First-principles data

| Compound | Case | Method | Computed minimum direct band gap [eV] |
|---|---|---|---|
| phenacite-type germanium(IV) nitride(0001) surface | 6.2 Å film | DFT-PBEsol | 1.022 |